Relaxed structures from a DFT study of these cases:
- C on Ga's site with added H near the interface of Al2O3 on GaN(0001)
- C on Ga's site near the interface of Al2O3 on GaN(0001)

They can include metastable forms and reference structures, such as a clean host or a free molecule. Learned potentials proposed many of the starting structures, and made any amorphous part.

A periodic cell (Al52CGa74H5N75O79, charge +1, net moment 1 μB), relaxed in r2SCAN:
286
Lattice="11.4785 0 0 -0.4415 11.47 0 -0.3313 -0.3754 23.6772" pbc="T T T"
N 7.858 5.496 0.042
N 0.797 10.099 0.006
N 8.74 2.458 0.112
N 2.527 4.003 0.075
N 10.952 4.783 0.114
N 6.538 0.173 0.234
N 0.339 1.688 0.188
N 4.75 6.263 0.169
N 1.697 7.051 0.207
N 6.962 8.552 0.15
N 3.908 9.366 0.184
N 10.034 7.828 0.264
N 9.155 10.889 0.278
Ga 5.159 1.485 0.672
Ga 2.161 2.196 0.696
Ga 7.354 3.738 0.672
Ga 4.312 4.467 0.746
Ga 0.347 8.351 0.732
Ga 2.546 10.629 0.722
Ga 8.3 0.733 0.843
Ga 10.476 3.007 0.76
Ga 1.224 5.24 0.776
Ga 9.575 6.001 0.781
Ga 6.554 6.748 0.768
Ga 3.485 7.573 0.797
Ga 5.672 9.827 0.819
Ga 10.967 11.336 0.774
Ga 8.685 9.082 0.865
N 0.362 8.329 2.649
N 5.182 1.441 2.672
N 2.113 2.208 2.676
N 10.509 2.965 2.72
N 7.399 3.734 2.683
N 4.304 4.494 2.715
N 1.226 5.274 2.732
N 9.62 6.019 2.746
N 6.526 6.788 2.737
N 3.43 7.567 2.745
N 2.541 10.619 2.701
N 10.962 11.364 2.73
N 8.292 0.69 2.774
N 8.739 9.085 2.8
N 5.66 9.851 2.763
Ga 3.425 0.933 3.336
Ga 5.639 3.219 3.329
Ga 1.65 7.07 3.311
Ga 10.103 7.81 3.302
Ga 0.793 10.072 3.321
Ga 6.511 0.186 3.361
Ga 0.359 1.684 3.351
Ga 8.729 2.484 3.363
Ga 2.544 3.988 3.353
Ga 10.944 4.743 3.368
Ga 7.846 5.508 3.354
Ga 4.753 6.278 3.35
Ga 6.973 8.565 3.398
Ga 3.878 9.359 3.353
Ga 9.184 10.883 3.38
N 6.52 0.18 5.312
N 3.375 0.891 5.305
N 0.358 1.613 5.316
N 8.744 2.468 5.321
N 5.634 3.234 5.295
N 2.502 4.043 5.32
N 10.944 4.729 5.328
N 7.893 5.567 5.314
N 4.698 6.326 5.312
N 1.409 7.292 5.298
N 10.419 7.902 5.293
N 7.046 8.581 5.346
N 3.886 9.358 5.31
N 0.706 9.746 5.301
N 9.193 10.875 5.332
C 0.351 8.313 5.521
Ga 5.17 1.433 5.941
Ga 7.422 3.754 5.944
Ga 4.299 4.514 5.925
Ga 6.521 6.809 5.946
Ga 8.291 0.68 5.96
Ga 2.09 2.21 5.972
Ga 10.518 2.926 5.975
Ga 1.17 5.332 5.991
Ga 9.689 6.055 5.963
Ga 3.356 7.619 5.951
Ga 8.847 9.091 5.974
Ga 5.67 9.863 5.954
Ga 2.515 10.55 5.972
Ga 10.954 11.286 5.994
H 0.349 8.317 7.164
N -0.058 -0.12 7.942
N 8.303 0.658 7.909
N 5.173 1.445 7.883
N 2.095 2.203 7.926
N 10.526 2.948 7.932
N 7.42 3.74 7.889
N 4.311 4.514 7.863
N 9.621 6.036 7.905
N 6.538 6.813 7.884
N 3.401 7.572 7.89
N 8.791 9.073 7.915
N 5.635 9.873 7.896
N 2.516 10.614 7.912
N 1.216 5.282 7.95
N 0.348 8.309 8.208
Ga 6.514 0.2 8.55
Ga 8.74 2.447 8.537
Ga 5.635 3.233 8.492
Ga 2.57 3.98 8.537
Ga 7.845 5.527 8.547
Ga 4.766 6.303 8.48
Ga 6.986 8.614 8.508
Ga 3.865 9.361 8.543
Ga 3.422 0.929 8.573
Ga 0.351 1.663 8.625
Ga 10.906 4.745 8.585
Ga 9.202 10.871 8.588
Ga 1.705 7.031 8.66
Ga 10.035 7.771 8.669
Ga 0.804 10.114 8.699
N 5.633 3.255 10.415
N 4.784 6.326 10.401
N 6.997 8.668 10.438
N 6.489 0.249 10.492
N 3.4 0.922 10.527
N 8.742 2.45 10.469
N 2.6 3.975 10.495
N 7.821 5.532 10.508
N 3.855 9.375 10.478
N 9.225 10.882 10.529
N 0.346 1.632 10.619
N 10.878 4.742 10.553
N 1.711 7.019 10.617
N 10.059 7.746 10.597
N 0.81 10.031 10.635
Ga 7.393 3.717 11.042
Ga 1.227 5.204 11.029
Ga 10.475 2.924 11.143
Ga 4.38 4.559 11.061
Ga 6.519 6.869 11.068
Ga 3.504 7.589 11.109
Ga 8.768 9.115 11.125
Ga 5.639 9.922 11.057
Ga 8.279 0.67 11.174
Ga 5.149 1.524 11.159
Ga 2.126 2.21 11.202
Ga 2.552 10.618 11.233
Ga 9.531 6.007 11.302
Ga 0.342 8.237 11.293
Ga -0.512 11.279 11.332
H 8.31 0.609 12.706
O 6.601 7.389 12.829
O 4.791 1.945 12.928
O 7.319 3.371 12.863
O 4.777 4.783 12.9
O 1.095 5.025 12.851
O 3.9 7.51 12.899
O 9.074 8.977 12.947
O 5.348 9.993 12.871
O 1.831 2.451 13.038
O 10.39 3.002 13.075
O 9.036 6.125 13.147
O -0.252 10.723 13.12
O 2.569 10.839 13.107
O 0.227 7.858 13.187
Al 5.604 3.313 13.734
Al 8.152 7.672 13.679
Al 0.501 3.587 13.798
Al 5.313 8.378 13.812
Al 8.721 2.903 13.887
Al 4.037 6.061 13.921
Al 4.183 10.885 13.937
Al 0.839 6.378 13.956
Al 10.573 9.212 14.098
Al 1.139 11.151 14.328
Al 2.84 2.409 14.523
O 8.65 1.328 14.746
O -0.29 5.231 14.837
O 2.436 6.199 14.76
Al 9.343 5.731 14.928
O 6.969 8.618 14.859
O 5.528 0.479 15.004
O 4.117 3.61 14.983
O 4.269 9.418 14.973
O 5.094 6.848 15.064
O 9.647 7.625 15.11
O 0.417 0.793 15.19
O 3.034 0.758 15.226
O 6.651 2.981 15.214
O 8.976 4.013 15.188
O 0.714 9.631 15.243
O 9.444 10.251 15.24
Al 10.143 0.51 15.378
O 1.36 3.152 15.356
Al 7.02 1.176 15.586
O 7.537 5.944 15.658
Al 7.956 9.644 15.952
Al 6.504 7.317 16.134
Al 7.457 4.222 16.285
Al 4.493 0.85 16.495
Al 2.43 6.505 16.505
Al 0.625 1.99 16.64
Al -0.146 5.083 16.64
O 7.241 11.097 16.559
Al 4.335 3.973 16.715
Al 4.078 9.168 16.663
O 10.319 1.468 16.841
O 2.598 8.226 16.849
O 0.747 6.534 16.877
Al 0.976 9.089 16.895
O 9.737 5.828 16.971
Al 9.617 7.614 17.026
O 7.967 8.274 17.092
O 6.142 1.453 17.201
O 3.807 2.379 17.272
O 5.914 4.53 17.357
O 3.22 5.219 17.414
O 5.329 8.058 17.351
O 10.764 8.904 17.442
O 0.019 3.577 17.514
O 3.977 10.763 17.458
O 8.494 3.826 17.774
Al 9.534 2.459 18.035
Al 7.131 0.374 18.077
O 1.507 1.408 18.127
O 1.555 9.859 18.475
Al 9.055 5.363 18.7
O 8.48 1.187 18.764
Al 3.29 2.323 18.959
O 9.691 7.225 19.015
Al 5.068 7.679 19.063
Al 10.263 9.31 19.119
Al 1.527 -0.016 19.203
Al 5.885 4.637 19.183
O 5.898 10.801 19.253
O -0.635 11.027 19.309
Al 0.308 3.468 19.382
O 2.135 3.681 19.364
Al 2.922 5.325 19.372
O 4.644 6.012 19.422
O 3.746 8.817 19.429
O 8.675 10.128 19.363
Al 4.086 10.659 19.357
O 10.551 2.204 19.5
O 10.698 4.959 19.464
O 1.666 6.646 19.453
O 3.395 0.611 19.6
Al 1.942 8.45 19.646
Al 9.855 0.505 19.68
O 4.806 3.271 19.665
O 7.524 5.206 19.704
Al -0.199 6.67 19.818
O 6.492 8.098 19.939
Al 7.103 9.693 19.865
O 0.111 8.51 20.08
O 1.578 -0.27 21.131
O 0.531 3.614 21.314
O 3.035 5.145 21.306
O 3.977 10.628 21.327
O 9.32 0.633 21.415
O 6.725 2.079 21.351
Al 5.235 2.939 21.543
O 5.797 4.766 21.541
O 2.038 8.654 21.467
O 3.409 2.29 21.558
O 8.952 3.857 21.581
Al 7.591 5.126 21.639
O 10.782 6.321 21.558
O 7.229 9.76 21.639
Al 3.166 0.463 21.667
O 8.005 6.914 21.72
O 4.825 7.641 21.747
O 10.015 9.264 21.731
Al 0.471 9.599 21.738
Al 8.342 2.132 21.896
Al 2.232 3.643 21.854
Al 10.601 4.518 21.898
Al 6.623 8.068 21.881
Al 4.474 5.894 21.979
Al 3.664 9.007 22
Al 9.612 7.525 22.114
Al 8.756 10.479 22.133
H -0.01 1.297 22.843
H 6.239 -0.229 22.89
H 1.392 6.676 22.864
N 3.093 0.514 23.651
N 5.261 2.864 23.66

A periodic cell (Al52CGa74H5N75O79), relaxed in r2SCAN:
286
Lattice="11.4785 0 0 -0.4415 11.47 0 -0.3313 -0.3754 23.6772" pbc="T T T"
N 8.752 2.447 0.119
N 2.545 3.979 0.068
N 10.96 4.773 0.129
N 7.891 5.491 0.054
N 0.807 10.067 0.057
N 6.552 0.162 0.243
N 0.345 1.66 0.216
N 4.778 6.245 0.159
N 1.707 7.041 0.245
N 6.988 8.548 0.169
N 3.919 9.363 0.194
N 10.069 7.824 0.31
N 9.172 10.875 0.314
Ga 5.168 1.471 0.685
Ga 2.171 2.174 0.709
Ga 7.371 3.733 0.686
Ga 4.328 4.453 0.75
Ga 10.488 2.994 0.78
Ga 1.244 5.213 0.784
Ga 9.602 6.005 0.835
Ga 6.578 6.739 0.779
Ga 3.513 7.556 0.8
Ga 5.685 9.817 0.837
Ga 2.548 10.604 0.773
Ga 10.986 11.308 0.84
Ga 8.311 0.724 0.863
Ga 0.373 8.33 0.854
Ga 8.711 9.066 0.922
N 5.181 1.425 2.678
N 2.121 2.165 2.676
N 10.513 2.955 2.732
N 7.414 3.735 2.689
N 4.325 4.472 2.71
N 1.248 5.201 2.703
N 6.568 6.779 2.735
N 3.498 7.544 2.716
N 8.29 0.69 2.788
N 9.657 6.041 2.804
N 0.413 8.273 2.792
N 5.667 9.844 2.773
N 2.517 10.577 2.758
N 10.973 11.33 2.795
N 8.767 9.071 2.858
Ga 5.654 3.203 3.339
Ga 6.509 0.176 3.376
Ga 3.425 0.897 3.359
Ga 0.365 1.676 3.37
Ga 8.736 2.484 3.379
Ga 2.57 3.94 3.363
Ga 10.976 4.737 3.386
Ga 7.879 5.507 3.379
Ga 4.798 6.253 3.361
Ga 1.759 6.958 3.381
Ga 6.978 8.557 3.417
Ga 3.882 9.323 3.37
Ga 9.174 10.887 3.422
Ga 10.145 7.826 3.47
Ga 0.777 10.024 3.482
N 1.971 6.738 5.205
N 6.494 0.177 5.323
N 3.377 0.827 5.32
N 0.335 1.667 5.329
N 8.74 2.489 5.334
N 5.665 3.2 5.299
N 2.586 3.858 5.314
N 10.977 4.751 5.338
N 7.951 5.564 5.332
N 4.879 6.246 5.307
N 3.859 9.317 5.32
N 6.986 8.597 5.359
N 9.128 10.931 5.362
N 10.245 8.025 5.514
N 0.57 9.914 5.519
H 0.838 7.849 5.731
Ga 5.15 1.423 5.948
Ga 4.329 4.482 5.908
Ga 1.295 5.188 5.947
Ga 3.5 7.495 5.913
Ga 11.312 -0.07 6.032
Ga 8.243 0.721 5.976
Ga 2.102 2.134 5.986
Ga 10.509 2.973 5.981
Ga 7.426 3.771 5.954
Ga 9.723 6.083 5.991
Ga 6.591 6.796 5.965
Ga 8.723 9.165 6.014
Ga 5.617 9.865 5.96
Ga 2.483 10.51 5.998
C 0.098 8.555 6.094
N 0.212 8.438 7.656
N 8.249 0.706 7.927
N 5.14 1.463 7.894
N 2.07 2.206 7.945
N 10.493 2.98 7.942
N 7.395 3.768 7.904
N 4.297 4.521 7.858
N 1.195 5.269 7.926
N 9.6 6.056 7.923
N 6.527 6.835 7.907
N 3.41 7.588 7.868
N 5.595 9.902 7.907
N 2.491 10.628 7.929
N 11.342 -0.043 7.973
N 8.702 9.146 7.95
Ga 1.617 7.104 8.406
Ga 8.713 2.482 8.549
Ga 5.613 3.248 8.5
Ga 2.556 3.996 8.526
Ga 4.743 6.309 8.476
Ga 10.012 7.843 8.537
Ga 6.93 8.64 8.53
Ga 3.832 9.367 8.532
Ga 6.473 0.222 8.562
Ga 3.394 0.938 8.582
Ga 0.319 1.707 8.641
Ga 10.893 4.773 8.57
Ga 7.828 5.552 8.559
Ga 0.729 10.127 8.564
Ga 9.14 10.926 8.607
N 5.608 3.268 10.432
N 4.75 6.336 10.399
N 1.645 7.073 10.443
N 6.453 0.27 10.509
N 3.371 0.94 10.535
N 8.717 2.477 10.487
N 2.577 3.999 10.486
N 10.852 4.768 10.543
N 7.791 5.558 10.519
N 10.048 7.789 10.493
N 6.953 8.689 10.457
N 3.824 9.391 10.468
N 0.76 10.033 10.529
N 9.177 10.918 10.546
N 0.319 1.658 10.63
Ga 1.203 5.258 10.957
Ga 3.443 7.6 11.046
Ga 10.454 2.956 11.144
Ga 7.369 3.743 11.052
Ga 4.352 4.574 11.062
Ga 6.476 6.888 11.064
Ga 8.742 9.132 11.083
Ga 5.595 9.944 11.067
Ga 8.241 0.699 11.192
Ga 5.112 1.539 11.175
Ga 2.099 2.238 11.185
Ga 0.312 8.257 11.218
Ga 2.503 10.622 11.183
Ga 9.517 6.049 11.252
Ga -0.539 11.289 11.288
H 8.254 0.649 12.725
O 1.104 5.061 12.799
O 6.547 7.4 12.83
O 7.302 3.385 12.875
O 4.756 4.792 12.906
O 3.837 7.519 12.859
O 9.056 8.962 12.907
O 5.294 10.024 12.878
O 4.751 1.957 12.96
O 1.835 2.477 13.022
O 10.394 3.027 13.078
O 9.019 6.151 13.117
O 0.214 7.863 13.124
O -0.264 10.707 13.076
O 2.526 10.838 13.066
Al 8.109 7.681 13.647
Al 5.597 3.327 13.748
Al 0.523 3.613 13.774
Al 5.257 8.411 13.795
Al 8.724 2.918 13.88
Al 4.011 6.087 13.897
Al 0.837 6.398 13.913
Al 4.125 10.936 13.949
Al 10.553 9.197 14.056
Al 1.118 11.126 14.285
Al 2.871 2.396 14.482
O 8.665 1.347 14.751
O -0.28 5.247 14.812
O 2.416 6.206 14.753
O 6.953 8.639 14.844
Al 9.341 5.755 14.896
O 5.554 0.477 15.01
O 4.126 3.606 14.993
O 5.06 6.885 15.044
O 4.22 9.443 14.969
O 9.655 7.636 15.091
O 3.08 0.731 15.179
O 0.431 0.778 15.168
O 6.656 2.987 15.225
O 8.976 4.038 15.173
O 0.706 9.613 15.217
O 9.439 10.254 15.201
O 1.378 3.141 15.335
Al 10.153 0.509 15.363
Al 7.037 1.185 15.591
O 7.518 5.956 15.634
Al 7.96 9.649 15.933
Al 6.49 7.332 16.109
Al 7.465 4.235 16.282
Al 4.519 0.847 16.498
Al 2.419 6.497 16.503
Al 0.641 1.985 16.622
Al -0.158 5.078 16.622
O 7.268 11.104 16.559
Al 4.346 3.968 16.721
Al 4.067 9.167 16.66
O 10.338 1.456 16.831
O 2.588 8.22 16.843
O 9.726 5.834 16.947
O 0.743 6.514 16.9
Al 0.974 9.095 16.881
Al 9.62 7.62 17.016
O 7.969 8.279 17.07
O 6.161 1.448 17.211
O 3.822 2.369 17.275
O 5.327 8.061 17.345
O 5.926 4.531 17.366
O 3.231 5.221 17.411
O 10.764 8.915 17.43
O 0.017 3.568 17.496
O 3.987 10.761 17.461
O 8.512 3.822 17.764
Al 9.561 2.456 18.026
Al 7.155 0.369 18.081
O 1.517 1.391 18.105
O 1.557 9.852 18.47
Al 9.067 5.366 18.69
O 8.504 1.186 18.765
Al 3.311 2.317 18.966
O 9.702 7.226 18.996
Al 5.082 7.681 19.063
Al 10.277 9.309 19.116
Al 1.541 -0.021 19.201
Al 5.903 4.636 19.198
O 5.915 10.798 19.257
O -0.622 11.025 19.314
Al 0.319 3.476 19.376
O 2.147 3.673 19.351
O 10.714 4.965 19.437
Al 2.935 5.322 19.375
O 4.658 6.013 19.424
O 3.752 8.814 19.424
O 8.689 10.123 19.364
Al 4.099 10.654 19.363
O 10.573 2.202 19.496
O 1.679 6.642 19.463
O 3.396 0.599 19.596
Al 9.872 0.504 19.69
O 4.821 3.265 19.669
O 7.546 5.209 19.704
Al 1.947 8.447 19.652
Al -0.194 6.667 19.817
O 6.504 8.1 19.945
Al 7.121 9.693 19.881
O 0.117 8.502 20.082
O 1.587 -0.286 21.147
O 6.745 2.067 21.344
O 0.545 3.627 21.308
O 3.06 5.127 21.301
O 3.987 10.62 21.327
O 9.34 0.623 21.427
O 5.826 4.759 21.532
O 2.048 8.647 21.475
O 3.421 2.271 21.554
Al 5.255 2.925 21.557
O 8.971 3.847 21.581
O 10.786 6.31 21.559
Al 3.171 0.446 21.691
Al 7.62 5.127 21.654
O 8.033 6.918 21.736
O 7.255 9.758 21.652
O 4.843 7.64 21.755
O 10.039 9.257 21.761
Al 0.485 9.586 21.779
Al 8.357 2.124 21.909
Al 2.248 3.631 21.859
Al 10.614 4.51 21.926
Al 6.645 8.068 21.903
Al 4.497 5.886 21.977
Al 3.674 9.002 22.017
Al 9.642 7.519 22.161
Al 8.78 10.472 22.168
H 6.255 -0.239 22.899
H -0.016 1.245 22.873
H 1.362 6.703 22.903
N 3.102 0.488 23.668
N 5.28 2.849 23.656

A periodic cell (Al52CGa74H5N75O79), relaxed in r2SCAN:
286
Lattice="11.4785 0 0 -0.4415 11.47 0 -0.3313 -0.3754 23.6772" pbc="T T T"
N 3.4 0.879 -0.002
N 7.832 5.491 0.027
N 8.73 2.456 0.114
N 2.5 4.01 0.109
N 10.95 4.776 0.135
N 6.935 8.551 0.14
N 0.776 10.076 0.054
N 6.525 0.173 0.234
N 0.325 1.67 0.227
N 4.718 6.269 0.187
N 3.877 9.362 0.214
N 1.659 7.065 0.279
N 10.019 7.823 0.288
N 9.152 10.894 0.288
Ga 5.141 1.48 0.683
Ga 2.143 2.195 0.729
Ga 7.334 3.731 0.675
Ga 10.464 3 0.783
Ga 4.293 4.468 0.768
Ga 1.206 5.256 0.843
Ga 9.549 5.985 0.788
Ga 6.534 6.749 0.775
Ga 5.651 9.829 0.83
Ga 2.515 10.62 0.779
Ga 10.96 11.315 0.838
Ga 8.289 0.73 0.854
Ga 3.45 7.574 0.856
Ga 0.306 8.35 0.854
Ga 8.655 9.085 0.866
N 5.159 1.432 2.672
N 2.095 2.213 2.701
N 10.499 2.953 2.736
N 7.367 3.708 2.67
N 4.282 4.491 2.73
N 9.571 5.963 2.714
N 6.5 6.784 2.733
N 8.279 0.688 2.78
N 1.21 5.306 2.803
N 3.387 7.571 2.805
N 0.279 8.311 2.79
N 8.671 9.105 2.767
N 5.624 9.861 2.76
N 2.493 10.608 2.759
N 10.963 11.333 2.797
Ga 5.614 3.207 3.338
Ga 6.497 0.185 3.37
Ga 3.407 0.932 3.359
Ga 0.344 1.672 3.382
Ga 8.712 2.48 3.372
Ga 2.523 3.996 3.386
Ga 10.915 4.745 3.391
Ga 7.806 5.48 3.361
Ga 4.733 6.277 3.369
Ga 9.951 7.764 3.376
Ga 6.93 8.568 3.409
Ga 3.861 9.368 3.392
Ga 9.161 10.864 3.398
Ga 1.607 7.107 3.475
Ga 0.77 10.029 3.485
N 9.671 7.67 5.2
N 6.524 0.199 5.321
N 3.398 0.94 5.32
N 0.358 1.612 5.341
N 8.743 2.457 5.328
N 5.599 3.209 5.298
N 2.491 4.051 5.347
N 10.932 4.736 5.343
N 7.76 5.436 5.303
N 4.719 6.299 5.32
N 6.882 8.598 5.343
N 3.891 9.393 5.337
N 9.19 10.849 5.345
N 1.597 7.319 5.515
N 0.87 9.844 5.518
H -0.311 8.132 5.743
Ga 4.296 4.51 5.936
Ga 9.531 5.978 5.925
Ga 6.522 6.789 5.932
Ga 8.689 9.053 5.934
Ga 8.306 0.669 5.96
Ga 5.176 1.442 5.958
Ga 2.088 2.224 5.987
Ga 10.519 2.932 5.978
Ga 7.373 3.692 5.956
Ga 1.165 5.356 6.015
Ga 3.473 7.626 5.986
Ga 5.638 9.897 5.973
Ga 2.59 10.63 6.016
Ga -0.519 11.275 6.019
C 0.672 8.417 6.103
N 0.526 8.367 7.66
N 8.324 0.672 7.913
N 5.204 1.461 7.904
N 2.117 2.215 7.944
N 10.545 2.948 7.938
N 7.435 3.735 7.906
N 4.334 4.519 7.878
N 9.636 6.014 7.882
N 6.576 6.815 7.882
N 3.502 7.596 7.922
N 8.8 9.097 7.892
N 5.676 9.897 7.919
N 2.602 10.659 7.95
N -0.039 -0.105 7.955
N 1.236 5.287 7.966
Ga 10.145 7.802 8.426
Ga 8.761 2.453 8.541
Ga 5.657 3.243 8.512
Ga 2.591 3.994 8.542
Ga 7.874 5.532 8.541
Ga 4.816 6.301 8.494
Ga 1.746 7.078 8.528
Ga 7.018 8.614 8.502
Ga 6.545 0.215 8.564
Ga 3.457 0.962 8.6
Ga 0.373 1.67 8.627
Ga 10.922 4.751 8.566
Ga 3.921 9.384 8.565
Ga 0.859 10.099 8.569
Ga 9.219 10.876 8.564
N 5.657 3.263 10.437
N 4.813 6.325 10.413
N 10.141 7.767 10.428
N 7.028 8.667 10.435
N 6.521 0.259 10.512
N 3.426 0.941 10.55
N 8.767 2.459 10.479
N 2.624 3.988 10.502
N 10.904 4.747 10.538
N 7.847 5.541 10.504
N 1.727 7.048 10.512
N 3.894 9.387 10.495
N 0.838 10.017 10.534
N 9.248 10.892 10.507
N 0.374 1.64 10.622
Ga 7.421 3.73 11.048
Ga 1.248 5.234 10.981
Ga 8.827 9.101 11.034
Ga 10.501 2.935 11.137
Ga 4.401 4.565 11.071
Ga 6.544 6.873 11.06
Ga 3.521 7.595 11.076
Ga 5.679 9.928 11.066
Ga 8.318 0.672 11.176
Ga 5.178 1.53 11.177
Ga 2.148 2.228 11.206
Ga 9.574 6.042 11.226
Ga 0.373 8.245 11.223
Ga 2.569 10.621 11.2
Ga -0.479 11.271 11.27
H 8.372 0.616 12.708
O 1.119 5.049 12.816
O 6.601 7.389 12.823
O 4.816 1.942 12.948
O 7.334 3.379 12.872
O 4.785 4.786 12.915
O 3.89 7.511 12.881
O 9.116 8.951 12.87
O 5.367 10.001 12.879
O 1.854 2.475 13.043
O 10.414 3.013 13.073
O 9.063 6.145 13.098
O 0.249 7.864 13.131
O -0.214 10.71 13.065
O 2.579 10.843 13.085
Al 8.165 7.685 13.634
Al 5.618 3.32 13.743
Al 0.524 3.611 13.782
Al 5.313 8.384 13.799
Al 8.746 2.908 13.874
Al 4.036 6.073 13.914
Al 0.852 6.392 13.922
Al 4.19 10.895 13.929
Al 10.591 9.211 14.04
Al 1.149 11.15 14.296
Al 2.848 2.415 14.532
O 8.658 1.341 14.747
O -0.276 5.243 14.81
O 2.434 6.207 14.756
O 6.985 8.627 14.834
Al 9.35 5.743 14.887
O 5.539 0.474 15.011
O 4.125 3.61 14.993
O 4.264 9.423 14.966
O 5.096 6.867 15.051
O 9.66 7.629 15.08
O 0.42 0.792 15.155
O 3.042 0.757 15.218
O 6.655 2.986 15.227
O 8.989 4.025 15.171
O 0.719 9.635 15.22
O 9.446 10.25 15.18
Al 10.149 0.505 15.356
O 1.359 3.158 15.358
Al 7.028 1.183 15.589
O 7.536 5.946 15.636
Al 7.971 9.647 15.927
Al 6.514 7.326 16.114
Al 7.47 4.23 16.282
Al 4.501 0.845 16.497
Al 2.42 6.497 16.506
Al 0.626 1.975 16.626
Al -0.16 5.064 16.62
O 7.265 11.098 16.553
Al 4.348 3.971 16.723
Al 4.074 9.164 16.656
O 10.331 1.429 16.838
O 2.586 8.225 16.837
O 9.732 5.83 16.948
O 0.745 6.496 16.898
Al 0.979 9.114 16.883
Al 9.628 7.612 17.005
O 7.978 8.277 17.066
O 6.149 1.442 17.205
O 3.816 2.374 17.274
O 5.333 8.06 17.343
O 5.925 4.531 17.367
O 3.229 5.219 17.409
O 10.767 8.911 17.424
O -0.026 3.551 17.5
O 3.973 10.758 17.457
O 8.508 3.823 17.764
Al 9.569 2.463 18.018
Al 7.148 0.368 18.076
O 1.512 1.391 18.108
O 1.55 9.86 18.474
Al 9.055 5.365 18.691
O 8.493 1.196 18.754
Al 3.28 2.321 18.956
O 9.691 7.228 18.994
Al 5.06 7.682 19.058
Al 10.261 9.306 19.109
Al 1.523 -0.018 19.209
Al 5.88 4.641 19.198
O 2.12 3.682 19.333
O 5.899 10.805 19.255
O -0.639 11.024 19.306
Al 0.301 3.48 19.387
O 10.701 4.967 19.44
Al 2.919 5.32 19.377
O 4.636 6.016 19.417
O 3.736 8.818 19.419
O 8.67 10.123 19.351
Al 4.081 10.658 19.363
O 10.564 2.2 19.501
O 1.668 6.646 19.462
O 3.383 0.608 19.606
Al 9.855 0.508 19.68
O 4.787 3.275 19.671
O 7.526 5.204 19.704
Al 1.933 8.45 19.655
Al -0.204 6.67 19.816
O 6.479 8.103 19.942
Al 7.103 9.694 19.873
O 0.103 8.506 20.076
O 1.564 -0.281 21.147
O 0.528 3.629 21.313
O 3.029 5.13 21.311
O 3.959 10.621 21.339
O 9.312 0.634 21.412
O 6.719 2.102 21.35
O 5.782 4.78 21.533
O 2.023 8.65 21.478
O 3.382 2.286 21.571
Al 5.218 2.946 21.558
O 8.956 3.861 21.587
Al 7.584 5.13 21.65
O 10.772 6.317 21.558
O 7.237 9.759 21.641
Al 3.145 0.457 21.694
O 8.005 6.921 21.721
O 4.804 7.644 21.75
O 10.018 9.262 21.744
Al 0.46 9.59 21.776
Al 8.336 2.138 21.903
Al 2.217 3.645 21.895
Al 10.601 4.518 21.931
Al 6.611 8.069 21.886
Al 4.454 5.899 22.001
Al 3.642 9.004 22.034
Al 9.613 7.523 22.141
Al 8.76 10.483 22.147
H 6.229 -0.228 22.89
H -0.026 1.256 22.883
H 1.328 6.713 22.936
N 5.236 2.864 23.656
